| crystal | system | theory | remark | result |
|---|---|---|---|---|
| OH-terminated amorphous HfO2 (6.7 OH nm⁻²) | reaction [C4H4N]* + HfCl4 → Cl* + [C4H4N]HfCl3 at a full inhibitor layer of pyrrole (bound by pyrrole + OH* → C4H4N* + H2O; 3.3 per nm²), less one molecule per cell,, cell footprint 1.19 nm², gas pressure set to 10 Pa | transition-state theory on HSE06-D3(BJ)//r²SCAN+rVV10 | not checked against measurements; from a constrained structure, not a true saddle; one patch of a glass that a learned potential made; the products lie above the transition state; with estimated vibrations | activation energy for reaction out of the adsorbed state from the Arrhenius equation at 250 °C 1.47 eV; log10 of the first-order rate constant for reaction of the adsorbed species, in s⁻¹, at 250 °C -1.0; log10 of the reactive uptake coefficient at 250 °C 0.0 |
| bare (0001) face of ruthenium | reaction AlMe3 → C3H8Al* + H* (by C-H scission; AlMe3 = trimethylaluminium) at a full inhibitor layer of acetic acid (bound by AcOH → C2H3O2* + ½ H2; 7.6 per nm²), less one molecule per cell,, cell footprint 1.57 nm², gas pressure set to 10 Pa | transition-state theory on r²SCAN+rVV10 | not checked against measurements; an unconfirmed saddle; the inhibitors move aside, over an unknown barrier; with estimated vibrations | activation energy for reaction out of the adsorbed state from the Arrhenius equation at 250 °C 0.23 eV; log10 of the prefactor of the reaction from the adsorbed state in s⁻¹ at 250 °C 13.1; log10 of the first-order rate constant for reaction of the adsorbed species, in s⁻¹, at 250 °C 10.9; log10(k_rev/s⁻¹) at 250 °C 5.9; log10 of the reactive uptake coefficient at 250 °C -0.8 |
| OH-terminated amorphous TiO2 (4.1 OH nm⁻²) | reaction O-H* + Si(nPr)(OMe)3 → O-Si(nPr)(OMe)2* + MeOH (Si(nPr)(OMe)3 = trimethoxy(propyl)silane), cell footprint 1.46 nm², gas pressure set to 10 Pa | transition-state theory on optB88-vdW//r²SCAN+rVV10 | r2SCAN+rVV10 missed its lab check on sticking probabilities; one patch of a glass that a learned potential made; the saddle covers only part of the step; the saddle may be that of another motion; with estimated vibrations | activation energy for reaction out of the adsorbed state from the Arrhenius equation at 250 °C 0.59 eV; log10 of the first-order rate constant for reaction of the adsorbed species, in s⁻¹, at 250 °C 5.0; log10(k_rev/s⁻¹) at 250 °C 12.4; log10 of the reactive uptake coefficient at 250 °C -2.1 |
| OH-terminated amorphous SiO2 (4.1 OH nm⁻²) | reaction [CH3O3S]* + MoO2Cl2 → Cl* + [CH3O3S]MoO2Cl at a full inhibitor layer of methanesulfonic acid (bound by MeSO3H + OH* → CH3SO3* + H2O; 3.4 per nm²), cell footprint 1.45 nm², gas pressure set to 10 Pa | transition-state theory on ωB97M-V//r²SCAN+rVV10 | not checked against measurements; an unconfirmed saddle; one patch of a glass that a learned potential made; the slab has a lower form; with estimated vibrations | activation energy for reaction out of the adsorbed state from the Arrhenius equation at 400 °C 1.55 eV; log10 of the first-order rate constant for reaction of the adsorbed species, in s⁻¹, at 400 °C 0.8; log10(k_rev/s⁻¹) at 400 °C 5.5; log10 of the reactive uptake coefficient at 400 °C -11.7 |
| 4H-SiC(0001) with 1 ML of OH (one atop each surface Si) | reaction O-H* + MoOCl4 → O-MoOCl3* + HCl, cell footprint 0.98 nm², gas pressure set to 10 Pa | transition-state theory on r²SCAN+rVV10 | this method missed its lab check on sticking probabilities; a higher saddle may lie on the way; an electron probably moves on adsorption; on the hexagonally stacked one of this polytype's two terraces | activation energy for reaction out of the adsorbed state from the Arrhenius equation at 250 °C 1.03 eV; log10 of the prefactor of the reaction from the adsorbed state in s⁻¹ at 250 °C 11.2; log10 of the first-order rate constant for reaction of the adsorbed species, in s⁻¹, at 250 °C 1.2 |
| bare (110) face of molybdenum | reaction SiH3(NiPr2) → SiH2(NiPr2)* + H* (SiH3(NiPr2) = (diisopropylamino)silane) at a full inhibitor layer of butanethiol (bound by BuSH → C4H9S* + ½ H2; 5.9 per nm²), cell footprint 1.54 nm², gas pressure set to 10 Pa | transition-state theory on rev-vdW-DF2//r²SCAN+rVV10 | not checked against measurements; from a constrained structure, not a true saddle; the inhibitors move aside, over an unknown barrier; the top may be a constrained point on the way into the layer; with estimated vibrations | activation energy for reaction out of the adsorbed state from the Arrhenius equation at 250 °C 3.73 eV; log10 of the first-order rate constant for reaction of the adsorbed species, in s⁻¹, at 250 °C -23.9; log10 of the reactive uptake coefficient at 250 °C -39.0 |
| amorphous Si3N4 with 4.3 NH2 and 4.3 NH per nm² | reaction RuCpEt(CO)2 → RuC9H10O2* (in which the surface's Si-N bond parts; RuCpEt(CO)2 = dicarbonyl(cyclopentadienyl)(ethyl)ruthenium) at a full inhibitor layer of acetic acid (bound by AcOH + NH2* → C2H3O2* + NH3; 4.3 per nm²), less one molecule per cell,, 1.16 nm² cell, gas at 10 Pa | transition-state theory on HSE06-D3(BJ)//r²SCAN+rVV10 | not checked against measurements; its edge-sharing tetrahedra may be unusually reactive; one patch of a glass that a learned potential made; the slab has a lower form; with estimated vibrations | activation energy for reaction out of the adsorbed state from the Arrhenius equation at 250 °C 1.38 eV; log10 of the first-order rate constant for reaction of the adsorbed species, in s⁻¹, at 250 °C -2.2; log10(k_rev/s⁻¹) at 250 °C -0.7; log10 of the gross forward rate per site in s⁻¹ at 250 °C, not corrected for the reverse reaction -8.8 |
| OH-terminated amorphous Al2O3 (7.2 OH nm⁻²) | reaction O-H* + WF6 → O-WF5* + HF at a full inhibitor layer of bis(dimethylamino)dimethylsilane (bound by SiMe2(NMe2)2 + H* → SiC4H12N* + C2H7N; 1.8 per nm²), less one molecule per cell,, cell footprint 1.11 nm², gas pressure set to 10 Pa | transition-state theory on optB88-vdW//r²SCAN+rVV10 | not checked against measurements; one patch of a glass that a learned potential made; the slab has a lower form; with estimated vibrations | activation energy for reaction out of the adsorbed state from the Arrhenius equation at 400 °C 0.68 eV; log10 of the first-order rate constant for reaction of the adsorbed species, in s⁻¹, at 400 °C 8.2; log10 of the reactive uptake coefficient at 400 °C -3.1 |
| unpassivated (111)-oriented CoSi2 with a terminal Si-Co-Si trilayer | reaction BuSH → SBu* + H* (by S-H scission; BuSH = butanethiol), cell footprint 1.10 nm², gas pressure set to 10 Pa | transition-state theory on r²SCAN+rVV10 | this method missed its lab check on sticking probabilities | activation energy for reaction out of the adsorbed state from the Arrhenius equation at 250 °C 0.33 eV; log10 of the prefactor of the reaction from the adsorbed state in s⁻¹ at 250 °C 13.3; log10 of the first-order rate constant for reaction of the adsorbed species, in s⁻¹, at 250 °C 10.1; log10(k_rev/s⁻¹) at 250 °C -0.8; log10 of the reactive uptake coefficient at 250 °C 0.0 |
| bare W(110) | reaction Hf(NMe2)4 → C8H23HfN4* + H* (by C-H scission; Hf(NMe2)4 = tetrakis(dimethylamido)hafnium) at a full inhibitor layer of hexafluoroacetylacetone (enol) (bound by Hhfac → C5HO2F6* + ½ H2; 2.0 per nm²), less one molecule per cell,, 1.48 nm² cell, gas at 10 Pa | transition-state theory on optB88-vdW//r²SCAN+rVV10 | not checked against measurements; with estimated vibrations | activation energy for reaction out of the adsorbed state from the Arrhenius equation at 250 °C 0.70 eV; log10 of the first-order rate constant for reaction of the adsorbed species, in s⁻¹, at 250 °C 6.3; log10(k_rev/s⁻¹) at 250 °C -3.4; log10 of the reactive uptake coefficient at 250 °C -2.5 |
| bare (0001) face of cobalt | reaction Ru(tmm)(CO)3 → C7H5O3Ru* + H* (by C-H scission; Ru(tmm)(CO)3 = tricarbonyl(trimethylenemethane)ruthenium) at a full inhibitor layer of 3-hexyne (bound by hexyne → C6H9* + ½ H2; 3.4 per nm²), cell footprint 1.47 nm², gas pressure set to 10 Pa | transition-state theory on optB88-vdW//r²SCAN+rVV10 | not checked against measurements; from a constrained structure, not a true saddle; the top may be a constrained point on the way into the layer; with estimated vibrations | activation energy for reaction out of the adsorbed state from the Arrhenius equation at 250 °C 2.35 eV; log10 of the first-order rate constant for reaction of the adsorbed species, in s⁻¹, at 250 °C -11.4; log10(k_rev/s⁻¹) at 250 °C 9.3; log10 of the reactive uptake coefficient at 250 °C -24.0 |
| bare (111) face of copper | reaction HfCp2Me2 → Hf(C5H5)2Me* + Me* (HfCp2Me2 = bis(cyclopentadienyl)dimethylhafnium), cell footprint 0.88 nm², gas pressure set to 10 Pa | transition-state theory on optB88-vdW//r²SCAN+rVV10 | r2SCAN+rVV10 missed its lab check on sticking probabilities; a lower path may exist; with estimated vibrations | activation energy for reaction out of the adsorbed state from the Arrhenius equation at 250 °C 0.96 eV; log10 of the first-order rate constant for reaction of the adsorbed species, in s⁻¹, at 250 °C 2.3; log10(k_rev/s⁻¹) at 250 °C 5.7; log10 of the gross forward rate per site in s⁻¹ at 250 °C, not corrected for the reverse reaction -3.3 |
| Cu2O(100) with 5.6 bridging OH per nm² (a model of copper's native oxide) | reaction O-H* + HfCl4 → O-HfCl3* + HCl at a full inhibitor layer of acetic acid (bound by AcOH + OH* → C2H3O2* + H2O; 5.6 per nm²), less one molecule per cell,, 1.43 nm² cell, gas at 10 Pa | transition-state theory on r²SCAN+rVV10 | not checked against measurements; an unconfirmed saddle; with estimated vibrations | activation energy for reaction out of the adsorbed state from the Arrhenius equation at 250 °C 1.36 eV; log10 of the prefactor of the reaction from the adsorbed state in s⁻¹ at 250 °C 13.1; log10 of the first-order rate constant for reaction of the adsorbed species, in s⁻¹, at 250 °C 0.0; log10 of the reactive uptake coefficient at 250 °C -0.1 |
| clean (100)-oriented TiN surface | reaction Ru(EtCp)2 → C14H17Ru* + H* (by C-H scission, on the surface's metal atoms; Ru(EtCp)2 = bis(ethylcyclopentadienyl)ruthenium) at a full inhibitor layer of bis(dimethylamino)dimethylsilane (bound by SiMe2(NMe2)2 → SiC4H12N* + C2H6N*; 1.1 per nm²), cell footprint 1.78 nm², gas pressure set to 10 Pa | transition-state theory on r²SCAN+rVV10 | not checked against measurements; from a constrained structure, not a true saddle; with estimated vibrations | activation energy for reaction out of the adsorbed state from the Arrhenius equation at 250 °C 1.48 eV; log10 of the prefactor of the reaction from the adsorbed state in s⁻¹ at 250 °C 13.5; log10 of the first-order rate constant for reaction of the adsorbed species, in s⁻¹, at 250 °C -0.8; log10 of the reactive uptake coefficient at 250 °C -12.6 |
| bare TiSi2 (C54) (001) | reaction [C6H5N]H* + Hf(NMe2)4 → [C6H5N]Hf(NMe2)3* + HNMe2 (Hf(NMe2)4 = tetrakis(dimethylamido)hafnium) at a full inhibitor layer of aniline (bound by aniline → C6H6N* + H*; 4.5 per nm²), less one molecule per cell,, cell footprint 1.57 nm², gas pressure set to 10 Pa | transition-state theory on r²SCAN+rVV10 | not checked against measurements; the slab has a lower form; with estimated vibrations | activation energy for reaction out of the adsorbed state from the Arrhenius equation at 250 °C 1.55 eV; log10 of the prefactor of the reaction from the adsorbed state in s⁻¹ at 250 °C 8.1; log10 of the first-order rate constant for reaction of the adsorbed species, in s⁻¹, at 250 °C -6.9; log10(k_rev/s⁻¹) at 250 °C 12.0 |
| H-terminated Si(110) (one H per top-layer Si atom) | reaction Si-H* + aniline → Si-NHPh* + H2, cell footprint 1.25 nm², gas pressure set to 10 Pa | transition-state theory on r²SCAN+rVV10 | this method missed its lab check on sticking probabilities; with estimated vibrations | activation energy for reaction out of the adsorbed state from the Arrhenius equation at 250 °C 2.07 eV; log10 of the prefactor of the reaction from the adsorbed state in s⁻¹ at 250 °C 11.5; log10 of the first-order rate constant for reaction of the adsorbed species, in s⁻¹, at 250 °C -8.5; log10(k_rev/s⁻¹) at 250 °C -7.6; log10 of the reactive uptake coefficient at 250 °C -21.3 |
| OH-terminated a-MoO3 (4.1 OH/nm²) as a model for molybdenum native oxide | reaction O-H* + HfCl4 → O-HfCl3* + HCl at a full inhibitor layer of acetic acid (bound by AcOH + OH* → C2H3O2* + H2O; 4.1 per nm²), less one molecule per cell,, cell footprint 1.46 nm², gas pressure set to 10 Pa | transition-state theory on rev-vdW-DF2//r²SCAN+rVV10 | not checked against measurements; a structure isn't fully relaxed; from a constrained structure, not a true saddle; one patch of a glass that a learned potential made; the reference layer relaxed to a lower form; the true top may be higher; with estimated vibrations | activation energy for reaction out of the adsorbed state from the Arrhenius equation at 250 °C 0.29 eV; log10 of the first-order rate constant for reaction of the adsorbed species, in s⁻¹, at 250 °C 10.3; log10 of the reactive uptake coefficient at 250 °C -0.1 |
| OH-terminated amorphous Ta2O5 (4.7 OH nm⁻²) | reaction [C2H5O]* + Hf(NMe2)4 → NMe2* + [C2H5O]Hf(NMe2)3 (Hf(NMe2)4 = tetrakis(dimethylamido)hafnium) at a full inhibitor layer of ethanol (bound by EtOH + OH* → C2H5O* + H2O; 4.7 per nm²), cell footprint 1.27 nm², gas pressure set to 10 Pa | transition-state theory on HSE06-D3(BJ)//r²SCAN+rVV10 | not checked against measurements; from a constrained structure, not a true saddle; one patch of a glass that a learned potential made; the products lie above the transition state; the slab has a lower form; with estimated vibrations | activation energy for reaction out of the adsorbed state from the Arrhenius equation at 250 °C 0.98 eV; log10 of the first-order rate constant for reaction of the adsorbed species, in s⁻¹, at 250 °C 3.6; log10 of the reactive uptake coefficient at 250 °C -10.4 |